Computed values

an adlayer of NH on Si-terminated C49-TiSi2(021) (axes a < c < b) (1.36 nm² cell) was studied in rev-vdW-DF2 (remark: not checked against measurements; the surface itself rearranges; a forced packing, past saturation), where its average formation energy per adsorbed species at 16.2 per square nanometre, relative to NH3 and H2 in the gas phase equals -0.26 eV.

atomic bromine adsorbed as a layer on Hf/N-terminated HfN(100) (lateral cell area: 1.03 nm²) was studied in r2SCAN+rVV10//rev-vdW-DF2 (remark: not checked against measurements; lies above a mixture of thinner and denser layers in rev-vdW-DF2; the program warned about an electronic state), where its adsorbate formation energy averaged over the layer, 6.8 nm⁻², with the chemical potential set by Br2(g) equals -3.03 eV.

Within RPBE//rev-vdW-DF2, an adlayer of atomic Si on Co/Si-terminated CoSi(100) (1.17 nm² cell) (remark: not checked against measurements) is found to have an average formation energy per adsorbed species at 0.9 per square nanometre, relative to SiH4 and H2 in the gas phase of -0.05 eV, an average formation energy per adsorbed species at 2.6 per square nanometre, relative to SiH4 and H2 in the gas phase of -0.19 eV, an average formation energy per adsorbed species at 12.8 per square nanometre, relative to SiH4 and H2 in the gas phase of -0.14 eV, an average formation energy per adsorbed species at 13.7 per square nanometre, relative to SiH4 and H2 in the gas phase of -0.12 eV and an average formation energy per adsorbed species at 15.4 per square nanometre, relative to SiH4 and H2 in the gas phase of -0.06 eV.

Within rev-vdW-DF2, atomic tungsten adsorbed as a layer on Si-terminated tetragonal WSi2(112) (lateral cell area: 1.24 nm²) (remark: not checked against measurements) is found to have an E_f per adsorbate at 0.8 nm⁻² (average, referenced to bulk W) of 1.45 eV, an E_f per adsorbate at 17.7 nm⁻² (average, referenced to bulk W) of 0.88 eV and an E_f per adsorbate at 19.3 nm⁻² (average, referenced to bulk W) of 0.93 eV.

Within optB88-vdW//rev-vdW-DF2, SiH adlayer on Si-terminated CoSi2(111) (lateral cell area: 1.12 nm²) (remark: not checked against measurements) is found to have an average formation energy per adsorbed species at 0.9 per square nanometre, relative to SiH4 and H2 in the gas phase of -0.46 eV, an average formation energy per adsorbed species at 2.7 per square nanometre, relative to SiH4 and H2 in the gas phase of -0.67 eV, an average formation energy per adsorbed species at 5.4 per square nanometre, relative to SiH4 and H2 in the gas phase of -0.59 eV, an average formation energy per adsorbed species at 8.1 per square nanometre, relative to SiH4 and H2 in the gas phase of -0.57 eV, an average formation energy per adsorbed species at 9.0 per square nanometre, relative to SiH4 and H2 in the gas phase of -0.49 eV and an average formation energy per adsorbed species at 9.9 per square nanometre, relative to SiH4 and H2 in the gas phase of -0.43 eV.

an adlayer of TaCp on Al-terminated Al3Ta(110) (lateral cell area: 1.86 nm²) was studied in r2SCAN+rVV10//rev-vdW-DF2 (remark: not checked against measurements; the program warned about an electronic state), where its adlayer formation energy per adsorbate at 3.8/nm², with bulk Ta, gaseous CH4 and gaseous H2 as reference states equals 5.53 eV.

Within optB88-vdW//rev-vdW-DF2, Si-terminated hexagonal MoSi2(10-11) with an adsorbed layer of N(CH3)2 (lateral cell area: 1.07 nm²) (remark: not checked against measurements) is found to have an adsorbate formation energy, averaged over all adsorbates at 0.9/nm², with respect to CH4(g), NH3(g) and H2(g) of 0.79 eV, an adsorbate formation energy, averaged over all adsorbates at 1.9/nm², with respect to CH4(g), NH3(g) and H2(g) of 0.87 eV and an adsorbate formation energy, averaged over all adsorbates at 2.8/nm², with respect to CH4(g), NH3(g) and H2(g) of 0.94 eV.

Within optB88-vdW//rev-vdW-DF2, an adlayer of RuCp on Ru(10-15) (1.69 nm² cell) (remark: not checked against measurements; a forced packing, past saturation) is found to have an adlayer formation energy per adsorbate at 4.7/nm², with bulk Ru, gaseous CH4 and gaseous H2 as reference states of 5.07 eV.